First-principles data

formula  case  functional  remark  result
OH⁻ attack on a Si(OH)$_3$-NHBH$_2$ cluster representing SiBN with Si–N bond rupture in aqueous medium  3 further explicit waters, etchant at 1 mol/L, associative path  ωB97M-V/SMD//B3LYP-D4  this method missed its lab check  Gibbs free energy of the reactant complex relative to the separated reactants at 25 °C -13.4 kJ/mol; relative Gibbs energy of TS1 (Si-O formation, 25 °C, separated reactants taken as zero) 42.5 kJ/mol; relative Gibbs energy of the intermediate adduct (25 °C, separated reactants taken as zero) 13.7 kJ/mol; Gibbs free energy ΔG at 25 °C of the second transition state, in which the Si–N bond breaks and H is transferred, referenced to infinitely separated reactants 55.4 kJ/mol; ΔG(separated reactants → product complex) at 25 °C -56.8 kJ/mol
cleavage of the Si–O bond in Si(CH$_3$)$_2$F-OSiH$_3$, a molecular model of low-k organosilicate glass, by aqueous H$_3$PO$_4$  3 further explicit waters, etchant at 1 mol/L, associative path  ωB97M-V/SMD//B3LYP-D4  this method missed its lab check  Gibbs free energy of the reactant complex relative to the separated reactants at 25 °C 29.8 kJ/mol; relative Gibbs energy of the intermediate adduct (25 °C, separated reactants taken as zero) 77.8 kJ/mol; ΔG(separated reactants → TS2) for Si–O bond cleavage with 3 transfers of H at 25 °C 89.8 kJ/mol; ΔG(separated reactants → product complex) at 25 °C 25.6 kJ/mol
Si(GeH$_3$)(SiH$_3$)(OH)-SiH$_3$/F⁻ etch reaction (SiGe cluster model, Si-Si bond breaking, aqueous)  3 further explicit waters, etchant at 1 mol/L, associative path  ωB97M-V/C-PCM//B3LYP-D4  this method missed its lab check  Gibbs free energy of the reactant complex relative to the separated reactants at 25 °C 19.5 kJ/mol; relative Gibbs energy of TS1 (Si-F formation, 25 °C, separated reactants taken as zero) 39.3 kJ/mol; ΔG of the first intermediate (adduct) vs. separated reactants at 25 °C 17.0 kJ/mol; relative Gibbs energy of TS2 (Si-Si cleavage, 25 °C, separated reactants = 0) 58.1 kJ/mol; ΔG of the second intermediate vs. separated reactants (bond broken, new group bound to the center, 25 °C) 49.9 kJ/mol; ΔG(separated reactants → product complex) at 25 °C -60.1 kJ/mol
the aqueous cleavage of the Si-O bond of Si(OH)3-OSiH3 (a cluster model of SiO2) by HF  no further explicit waters, etchant at 1 mol/L, associative path  DLPNO-CCSD(T)/CBS//B3LYP-D4 plus ωB97M-V/SMD solvation  this method missed its lab check  Gibbs free energy of the reactant complex relative to the separated reactants at 25 °C 10.4 kJ/mol; Gibbs free energy difference ΔG at 25 °C of transition state 1 (Si-F formation accompanied by H transfer) with respect to the sum of the isolated reactants 107.4 kJ/mol; relative Gibbs energy of the intermediate adduct (25 °C, separated reactants taken as zero) 9.8 kJ/mol; Gibbs free energy ΔG at 25 °C of the second transition state, in which the Si–O bond breaks and H is transferred, referenced to infinitely separated reactants 102.6 kJ/mol; ΔG(separated reactants → product complex) at 25 °C -3.7 kJ/mol
neutral Si–N hydrolysis of Si(OH)₃-NHSi(OH)₃ (Si3N4 cluster model) in water  neat H₂O, associative path, 3 added explicit H₂O  LC-ωPBE-D3(BJ)/SMD//B3LYP-D4  this method missed its lab check  Gibbs free energy of the reactant complex relative to the separated reactants at 25 °C 10.1 kJ/mol; relative Gibbs energy of TS1 (Si-O formation, 25 °C, separated reactants taken as zero) 67.2 kJ/mol; ΔG of the first intermediate (adduct) vs. separated reactants at 25 °C 61.6 kJ/mol; TS2 free energy vs. free reactants (2 H transfers, 25 °C) 69.8 kJ/mol; free energy of intermediate 2 (an adduct) with respect to the isolated reactants at 25 °C 21.0 kJ/mol; ΔG(TS3, Si–N cleavage) vs. separated reactants at 25 °C 26.8 kJ/mol
Si-Ge bond oxidation in an aqueous medium with HO$_2$⁻ as the oxidant (SiGe represented by a SiH(GeH$_3$)(SiH$_3$)-GeH$_3$ cluster)  3 further explicit waters, etchant at 1 mol/L, multistep oxidation  r²SCAN-D4/SMD//B3LYP-D4  this method missed its lab check  Gibbs free energy of the reactant complex relative to the separated reactants at 25 °C 18.6 kJ/mol; relative Gibbs energy of TS1 (Si-O formation, 25 °C, separated reactants taken as zero) 36.6 kJ/mol; relative Gibbs energy of the intermediate adduct (25 °C, separated reactants taken as zero) 15.9 kJ/mol; Gibbs free energy change from the free reactants to the second transition state (Ge–O bond forms as the Si–Ge and O–O bonds break) at 25 °C 24.8 kJ/mol; ΔG(separated reactants → product complex) at 25 °C -399.1 kJ/mol
the aqueous cleavage of the Si-N bond of Si(NH2)3-NH2 (a cluster model of silicon nitride) by F⁻ with NH4⁺  3 further explicit waters, etchant at 1 mol/L, its parts already together, associative path  r²SCAN-D4/SMD//B3LYP-D4  this method missed its lab check  Gibbs free energy of the reactant complex relative to the separated reactants at 25 °C 10.1 kJ/mol; relative Gibbs energy of TS1 (Si-F formation, 25 °C, separated reactants taken as zero) 37.0 kJ/mol; ΔG of the first intermediate (adduct) vs. separated reactants at 25 °C -17.6 kJ/mol; free energy of intermediate 2 (an adduct) with respect to the isolated reactants at 25 °C -16.6 kJ/mol; G(TS2) − G(separated reactants) for the Si–N bond-breaking step at 25 °C -0.4 kJ/mol; ΔG(separated reactants → product complex) at 25 °C -59.8 kJ/mol
aqueous cleavage of the Ge-O bond of Ge(OH)3-OSiH3 (a cluster model of SiGe's oxide) by H2O2 (keeping its O-O bond)  3 further explicit waters, etchant at 1 mol/L, associative path  ωB97M-V/SMD//B3LYP-D4  this method missed its lab check  Gibbs free energy of the reactant complex relative to the separated reactants at 25 °C 21.9 kJ/mol; Gibbs free energy difference ΔG at 25 °C of transition state 1 (Ge-O formation accompanied by H transfer) with respect to the sum of the isolated reactants 51.1 kJ/mol; relative Gibbs energy of the intermediate adduct (25 °C, separated reactants taken as zero) 48.7 kJ/mol; Gibbs free energy ΔG at 25 °C of the second transition state, in which the Ge–O bond breaks and H is transferred, referenced to infinitely separated reactants 70.9 kJ/mol; ΔG(separated reactants → product complex) at 25 °C 40.9 kJ/mol
aqueous-phase hydrolysis of the Sc-N linkage by water in the Sc(OH)$_2$(H$_2$O)-NHSc(OH)$_2$(H$_2$O) cluster representing ScN  3 further explicit waters, in pure water, hydrolysis  ωB97M-V/C-PCM//B3LYP-D4  this method missed its lab check; includes the metal's uptake of water; the metal may hold too few waters; forms with a further bridge, which can be much lower, were left out  Gibbs free energy of the reactant complex relative to the separated reactants at 25 °C -89.3 kJ/mol; Gibbs energy of the transition state relative to the separated reactants (Sc-N breaks and H transfer, 25 °C) -30.2 kJ/mol; ΔG(separated reactants → product complex) at 25 °C -123.5 kJ/mol
SiH$_3$-SiH$_3$ + H$_3$PO$_4$ reaction in water (Si–Si cleavage, cluster model of Si)  3 further explicit waters, etchant at 1 mol/L, direct path with no adduct  ωB97M-V/C-PCM//B3LYP-D4  this method missed its lab check  Gibbs free energy of the reactant complex relative to the separated reactants at 25 °C 37.2 kJ/mol; G(TS) − G(separated reactants) at 25 °C for forming Si-O, breaking Si-Si and transferring 2 H 136.8 kJ/mol; ΔG(separated reactants → product complex) at 25 °C -55.3 kJ/mol
wet-chemical oxidation of silicon by an aqueous HF/H$_2$O$_2$ mixture as modeled at the Si-Si bond of the Si(SiH$_3$)(OH)$_2$-SiH$_3$ cluster  3 further explicit waters, etchant at 1 mol/L, its parts already together, multistep oxidation  PBE0-D3(BJ)/SMD//B3LYP-D4  this method missed its lab check  Gibbs free energy of the reactant complex relative to the separated reactants at 25 °C 9.1 kJ/mol; Gibbs free energy difference ΔG at 25 °C of transition state 1 (Si-O formation accompanied by H transfer) with respect to the sum of the isolated reactants 70.6 kJ/mol; relative Gibbs energy of the intermediate adduct (25 °C, separated reactants taken as zero) 65.6 kJ/mol; ΔG(TS2) vs. separated reactants (Si–O forming, Si–Si and O–O breaking, 2 H transfers, 25 °C) 74.0 kJ/mol; ΔG(separated reactants → product complex) at 25 °C -518.3 kJ/mol
aqueous Si(SiH$_3$)$_2$(OH)-SiH$_3$ + H2O reaction assisted by NH$_3$ (Si–Si cleavage in a cluster model of silicon)  3 further explicit waters, etchant at 1 mol/L, associative path  ωB97M-V/SMD//B3LYP-D4  this method missed its lab check  Gibbs free energy of the reactant complex relative to the separated reactants at 25 °C 20.5 kJ/mol; Gibbs free energy difference ΔG at 25 °C of transition state 1 (Si-O formation accompanied by H transfer) with respect to the sum of the isolated reactants 64.3 kJ/mol; ΔG of the first intermediate (adduct) vs. separated reactants at 25 °C 51.3 kJ/mol; ΔG of the second intermediate vs. separated reactants (bond broken, new group bound to the center, 25 °C) 39.0 kJ/mol; G(TS3, H transfer) − G(isolated reactants) at 25 °C 41.2 kJ/mol; ΔG(separated reactants → product complex) at 25 °C -69.5 kJ/mol
the aqueous cleavage of the Al-O bond of AlF2(H2O)-OAl(OH)2(H2O) (a cluster model of Al2O3) by HF2⁻  3 further explicit waters, etchant at 1 mol/L, a path on which the metal first binds the new group  r²SCAN-D4/SMD//B3LYP-D4  this method missed its lab check; includes the metal's uptake of water; the metal may hold too few waters; forms with a further bridge, which can be much lower, were left out  Gibbs free energy of the reactant complex relative to the separated reactants at 25 °C -29.6 kJ/mol; relative Gibbs energy of TS1 (Al-F formation, 25 °C, separated reactants taken as zero) -16.2 kJ/mol; Gibbs energy change at 25 °C from the separated reactants to the first intermediate (bond uncleaved, metal bearing a new group other than water) -63.7 kJ/mol; ΔG‡ of TS2 (Al–F bond making with H transfer, 25 °C) measured from the separated reactants -38.9 kJ/mol; G$_{rel}$ of intermediate 2 after coordination of a new non-water ligand to the metal and before bond cleavage (25 °C, reference: separated reactants) -75.6 kJ/mol; ΔG(TS3, Al–O cleavage) vs. separated reactants at 25 °C -47.6 kJ/mol
Si-N bond scission by aqueous HF in SiF₃-NHSi(OH)₃ (a model cluster for Si3N4)  3 added explicit waters, c(etchant) = 1 mol/L, along the associative path  PBE0-D3(BJ)/SMD//B3LYP-D4  this method missed its lab check  Gibbs free energy of the reactant complex relative to the separated reactants at 25 °C 18.9 kJ/mol; Gibbs free energy difference ΔG at 25 °C of transition state 1 (Si-F formation accompanied by H transfer) with respect to the sum of the isolated reactants 27.6 kJ/mol; ΔG of the first intermediate (adduct) vs. separated reactants at 25 °C -6.2 kJ/mol; free energy of the hydrogen-transfer transition state TS2 with respect to the isolated reactants at 25 °C 2.0 kJ/mol; free energy of intermediate 2 (an adduct) with respect to the isolated reactants at 25 °C -24.2 kJ/mol; relative Gibbs energy of the third transition state (Si-O bond formation, 25 °C, separated reactants = 0) -12.2 kJ/mol
oxidative attack of aqueous H$_2$SO$_5$ on the Si–C bond of the SiF$_3$-CH$_3$ cluster used to model a low-κ organosilicate  3 further explicit waters, etchant at 1 mol/L, its parts already together, multistep oxidation  ωB97M-V/SMD//B3LYP-D4  this method missed its lab check  Gibbs free energy of the reactant complex relative to the separated reactants at 25 °C 27.5 kJ/mol; relative Gibbs energy of the intermediate adduct (25 °C, separated reactants taken as zero) 78.3 kJ/mol; ΔG(separated reactants → product complex) at 25 °C -297.8 kJ/mol
aqueous-phase Ge–H bond breaking by the HF$_2$⁻ ion in Ge(GeH$_3$)F$_2$-H (a molecular model of germanium)  3 further explicit waters, etchant at 1 mol/L, associative path  ωB97M-V/SMD//B3LYP-D4  this method missed its lab check  Gibbs free energy of the reactant complex relative to the separated reactants at 25 °C 19.5 kJ/mol; ΔG of the first intermediate (adduct) vs. separated reactants at 25 °C 10.4 kJ/mol; free energy of intermediate 2 (an adduct) with respect to the isolated reactants at 25 °C 62.1 kJ/mol; Gibbs energy of the third transition state relative to the separated reactants (Ge-H breaks and H transfer, 25 °C) 108.4 kJ/mol; ΔG(separated reactants → product complex) at 25 °C -33.0 kJ/mol
wet-chemical oxidation of SiGe by aqueous peracetic acid as modeled at the Si-H bond of the SiH$_2$(GeH$_3$)-H cluster  3 further explicit waters, etchant at 1 mol/L, multistep oxidation  PBE0-D3(BJ)/SMD//B3LYP-D4  this method missed its lab check  Gibbs free energy of the reactant complex relative to the separated reactants at 25 °C 23.3 kJ/mol; relative Gibbs energy of the intermediate adduct (25 °C, separated reactants taken as zero) 83.5 kJ/mol; Gibbs free energy of TS2 (H–O formation, Si–H and O–O cleavage, H transfer) relative to the separated reactants at 25 °C 115.8 kJ/mol; ΔG(separated reactants → product complex) at 25 °C -392.6 kJ/mol
H$_3$O⁺-mediated Si–O bond hydrolysis in Si(CH$_3$)$_2$(OH)–OSi(OH)$_3$ (low-k SiCOH cluster model) in aqueous solution  3 further explicit waters, etchant at 1 mol/L, associative path  PBE0-D3(BJ)/SMD//B3LYP-D4  this method missed its lab check; probably too high, as the hydronium must stay beside the bond  Gibbs free energy of the reactant complex relative to the separated reactants at 25 °C 13.5 kJ/mol; relative Gibbs energy of the intermediate adduct (25 °C, separated reactants taken as zero) 90.2 kJ/mol; G(TS2) − G(separated reactants) for the Si–O bond-breaking step at 25 °C 101.9 kJ/mol; ΔG(separated reactants → product complex) at 25 °C 45.1 kJ/mol
Ga–P bond oxidation in Ga(OH)$_2$(H$_2$O)-PH$_2$ (GaP cluster model) by aqueous H$_2$O$_2$  3 further explicit waters, etchant at 1 mol/L, multistep oxidation  PBE0-D3(BJ)/SMD//B3LYP-D4  this method missed its lab check; includes the metal's uptake of water; the metal may hold too few waters  Gibbs free energy of the reactant complex relative to the separated reactants at 25 °C -16.7 kJ/mol; Gibbs energy of the first transition state relative to the separated reactants (P-O forms, O-O breaks and 2 H transfers, 25 °C) 84.7 kJ/mol; Gibbs energy of the first intermediate relative to the separated reactants (with the bond whole and no new group other than water on the metal after the oxidant has split, 25 °C) -325.7 kJ/mol; Gibbs free energy of TS2 (Ga–O bond formation) relative to the separated reactants at 25 °C -300.0 kJ/mol; Gibbs energy of the second intermediate relative to the separated reactants (with the bond whole and a new group other than water on the metal after the oxidant has split, 25 °C) -310.3 kJ/mol; ΔG(separated reactants → product complex) at 25 °C -337.4 kJ/mol
the aqueous cleavage of the Ge-Ge bond of Ge(SiH3)2(OH)-GeH3 (a cluster model of SiGe) by OH⁻  3 further explicit waters, etchant at 1 mol/L, associative path  ωB97M-V/C-PCM//B3LYP-D4  this method missed its lab check  Gibbs free energy of the reactant complex relative to the separated reactants at 25 °C 10.8 kJ/mol; Gibbs free energy difference ΔG at 25 °C of transition state 1 (Ge-O formation accompanied by H transfer) with respect to the sum of the isolated reactants 28.4 kJ/mol; ΔG of the first intermediate (adduct) vs. separated reactants at 25 °C 29.3 kJ/mol; relative Gibbs energy of TS2 (Ge-Ge cleavage, 25 °C, separated reactants = 0) 82.3 kJ/mol; ΔG of the second intermediate vs. separated reactants (bond broken, new group bound to the center, 25 °C) 45.8 kJ/mol; G(TS3, H transfer) − G(isolated reactants) at 25 °C 72.9 kJ/mol
aqueous oxidation of the Si-Si bond of SiH2(OH)-SiH2CH3 (a cluster model of carbon-doped silicon) by H2O2  3 further explicit waters, etchant at 1 mol/L, multistep oxidation  LC-ωPBE-D3(BJ)/SMD//B3LYP-D4  this method missed its lab check  Gibbs free energy of the reactant complex relative to the separated reactants at 25 °C 26.9 kJ/mol; Gibbs free energy of the first transition state (Si-O bond formation and 2 H transfers) relative to the separated reactants at 25 °C 88.8 kJ/mol; relative Gibbs energy of the intermediate adduct (25 °C, separated reactants taken as zero) 90.4 kJ/mol; G$_{rel}$ of TS2 (Si–O formation + Si–Si scission + O–O scission + H transfer, 25 °C, zero at isolated reactants) 133.1 kJ/mol; ΔG(separated reactants → product complex) at 25 °C -517.1 kJ/mol
aqueous cleavage of the Si-C bond of Si(OH)3-CH2NH2 (a cluster model of a low-k film, as made or after a plasma) by HF  3 further explicit waters, etchant at 1 mol/L, associative path  ωB97M-V/C-PCM//B3LYP-D4  this method missed its lab check  Gibbs free energy of the reactant complex relative to the separated reactants at 25 °C -31.9 kJ/mol; relative Gibbs energy of TS1 (Si-F formation, 25 °C, separated reactants taken as zero) -2.3 kJ/mol; relative Gibbs energy of the intermediate adduct (25 °C, separated reactants taken as zero) -24.2 kJ/mol; Gibbs energy at 25 °C of the second transition state, where the Si–C bond is cleaved and hydrogen is transferred, referenced to infinitely separated reactants 71.6 kJ/mol; ΔG(separated reactants → product complex) at 25 °C -127.6 kJ/mol
aqueous cleavage of the Si-Si bond of Si(OH)-Si at a corner of a ten-atom cage cut from silicon and capped with H, as on a (111) face (a cluster model of silicon) by F⁻  3 further explicit waters, etchant at 1 mol/L, associative path  r²SCAN-D4/SMD//B3LYP-D4  this method missed its lab check  Gibbs free energy of the reactant complex relative to the separated reactants at 25 °C 12.7 kJ/mol; relative Gibbs energy of TS1 (Si-F formation, 25 °C, separated reactants taken as zero) 41.4 kJ/mol; ΔG of the first intermediate (adduct) vs. separated reactants at 25 °C 33.2 kJ/mol; ΔG of the second intermediate vs. separated reactants (bond broken, new group bound to the center, 25 °C) 52.8 kJ/mol; G(TS3, H transfer) − G(isolated reactants) at 25 °C 55.2 kJ/mol; ΔG(separated reactants → product complex) at 25 °C -42.0 kJ/mol
the aqueous cleavage of the Si-H bond of Si(OSiH3)3-H (a cluster model of silicon's native oxide) by HF  3 further explicit waters, etchant at 1 mol/L, associative path  ωB97M-V/SMD//B3LYP-D4  this method missed its lab check  Gibbs free energy of the reactant complex relative to the separated reactants at 25 °C 33.4 kJ/mol; Gibbs free energy difference ΔG at 25 °C of transition state 1 (Si-F formation accompanied by H transfer) with respect to the sum of the isolated reactants 60.4 kJ/mol; relative Gibbs energy of the intermediate adduct (25 °C, separated reactants taken as zero) 54.2 kJ/mol; free energy of the second transition state (Si–H bond breaking with 2 hydrogen transfers) with respect to the isolated reactants at 25 °C 83.3 kJ/mol; ΔG(separated reactants → product complex) at 25 °C -72.5 kJ/mol
the aqueous cleavage of the Si-Ge bond of Si(GeH3)3-GeH3 (a cluster model of SiGe) by HF2⁻  3 further explicit waters, etchant at 1 mol/L, associative path  ωB97M-V/C-PCM//B3LYP-D4  this method missed its lab check  Gibbs free energy of the reactant complex relative to the separated reactants at 25 °C 43.9 kJ/mol; Gibbs free energy of the first transition state (Si-F bond formation and 2 H transfers) relative to the separated reactants at 25 °C 72.5 kJ/mol; ΔG of the first intermediate (adduct) vs. separated reactants at 25 °C 67.2 kJ/mol; G(TS2) − G(separated reactants) for the Si–Ge bond-breaking step at 25 °C 100.1 kJ/mol; ΔG of the second intermediate vs. separated reactants (bond broken, new group bound to the center, 25 °C) 91.5 kJ/mol; ΔG(separated reactants → product complex) at 25 °C -23.2 kJ/mol
the aqueous cleavage of the Si-N bond of Si(OH)3-NH2 (a cluster model of silicon nitride) by water  no further explicit waters, etchant at 1 mol/L, associative path  r²SCAN-D4/SMD//B3LYP-D4  this method missed its lab check  Gibbs free energy of the reactant complex relative to the separated reactants at 25 °C 4.2 kJ/mol; Gibbs free energy difference ΔG at 25 °C of transition state 1 (Si-O formation accompanied by H transfer) with respect to the sum of the isolated reactants 77.0 kJ/mol; relative Gibbs energy of the intermediate adduct (25 °C, separated reactants taken as zero) -16.7 kJ/mol; G(TS2) − G(separated reactants) for the Si–N bond-breaking step at 25 °C -5.0 kJ/mol; ΔG(separated reactants → product complex) at 25 °C -49.3 kJ/mol
Si–N bond cleavage in Si(NH$_2$)$_3$-NHBH$_2$ (a cluster model of SiBN) by F⁻ in aqueous solution  3 further explicit waters, etchant at 1 mol/L, associative path  r²SCAN-D4/SMD//B3LYP-D4  this method missed its lab check  Gibbs free energy of the reactant complex relative to the separated reactants at 25 °C 19.3 kJ/mol; relative Gibbs energy of TS1 (Si-F formation, 25 °C, separated reactants taken as zero) 62.5 kJ/mol; relative Gibbs energy of the intermediate adduct (25 °C, separated reactants taken as zero) 31.2 kJ/mol; Gibbs free energy ΔG at 25 °C of the second transition state, in which the Si–N bond breaks and H is transferred, referenced to infinitely separated reactants 98.9 kJ/mol; ΔG(separated reactants → product complex) at 25 °C -23.2 kJ/mol
Si-C bond breaking by aqueous F⁻ etchant on SiC or SiCO (both represented by the Si(OH)$_2$F-CH$_2$SiH$_3$ cluster)  3 further explicit waters, etchant at 1 mol/L, associative path  DLPNO-CCSD(T)/CBS//B3LYP-D4 plus ωB97M-V/SMD solvation  this method missed its lab check  Gibbs free energy of the reactant complex relative to the separated reactants at 25 °C 20.0 kJ/mol; relative Gibbs energy of TS1 (Si-F formation, 25 °C, separated reactants taken as zero) 39.9 kJ/mol; relative Gibbs energy of the intermediate adduct (25 °C, separated reactants taken as zero) 17.9 kJ/mol; Gibbs energy at 25 °C of the second transition state, where the Si–C bond is cleaved and hydrogen is transferred, referenced to infinitely separated reactants 144.7 kJ/mol; ΔG(separated reactants → product complex) at 25 °C -78.1 kJ/mol
HF$_2$⁻ attack on a Ge(SiH$_3$)F$_2$-SiH$_3$ cluster representing SiGe with Ge–Si bond rupture in aqueous medium  3 further explicit waters, etchant at 1 mol/L, associative path  LC-ωPBE-D3(BJ)/SMD//B3LYP-D4  this method missed its lab check  Gibbs free energy of the reactant complex relative to the separated reactants at 25 °C 16.7 kJ/mol; Gibbs free energy of the first transition state (Ge-O bond formation and 2 H transfers) relative to the separated reactants at 25 °C 59.0 kJ/mol; ΔG of the first intermediate (adduct) vs. separated reactants at 25 °C 40.7 kJ/mol; Gibbs energy of the second transition state relative to the separated reactants (Ge-F forms, Ge-O breaks and H transfer, 25 °C) 64.2 kJ/mol; free energy of intermediate 2 (an adduct) with respect to the isolated reactants at 25 °C 16.1 kJ/mol; Gibbs free energy change from the separate reactants to transition state 3 (forming the Ge–F bond and transferring H) at 25 °C 91.7 kJ/mol
Si-O scission by H$_3$PO$_4$ (aqueous, HSQ cluster model SiH(OSiH$_3$)$_2$-OSiH$_3$)  3 further explicit waters, etchant at 1 mol/L, associative path  LC-ωPBE-D3(BJ)/SMD//B3LYP-D4  this method missed its lab check  Gibbs free energy of the reactant complex relative to the separated reactants at 25 °C 32.5 kJ/mol; relative Gibbs energy of TS1 (Si-O formation, 25 °C, separated reactants taken as zero) 77.6 kJ/mol; relative Gibbs energy of the intermediate adduct (25 °C, separated reactants taken as zero) 71.4 kJ/mol; ΔG(separated reactants → product complex) at 25 °C 22.8 kJ/mol
hydrolytic cleavage of the Si–F bond in Si(OH)$_2$F-F in liquid water  3 further explicit waters, in pure water, associative path  ωB97M-V/C-PCM//B3LYP-D4  this method missed its lab check  Gibbs free energy of the reactant complex relative to the separated reactants at 25 °C 7.4 kJ/mol; relative Gibbs energy of TS1 (Si-O formation, 25 °C, separated reactants taken as zero) 27.1 kJ/mol; ΔG of the first intermediate (adduct) vs. separated reactants at 25 °C 18.3 kJ/mol; free energy of the hydrogen-transfer transition state TS2 with respect to the isolated reactants at 25 °C 35.5 kJ/mol; free energy of intermediate 2 (an adduct) with respect to the isolated reactants at 25 °C 37.4 kJ/mol; TS3 free energy relative to infinitely separated reactants (Si–F scission with 2 H transfers, T = 25 °C) 55.6 kJ/mol
aqueous-phase hydrolysis of the Si-Ge linkage by water in the SiH$_2$(GeH$_3$)-GeH$_3$ cluster representing SiGe  3 further explicit waters, in pure water, associative path  ωB97M-V/SMD//B3LYP-D4  this method missed its lab check  Gibbs free energy of the reactant complex relative to the separated reactants at 25 °C 19.2 kJ/mol; ΔG of the first intermediate (adduct) vs. separated reactants at 25 °C 114.3 kJ/mol; G(TS2) − G(separated reactants) for the Si–Ge bond-breaking step at 25 °C 115.2 kJ/mol; ΔG of the second intermediate vs. separated reactants (bond broken, new group bound to the center, 25 °C) 98.8 kJ/mol; ΔG‡ of TS3 (step with 2 H transfers) with respect to the separated reactants at 25 °C 100.8 kJ/mol; ΔG(separated reactants → product complex) at 25 °C -35.6 kJ/mol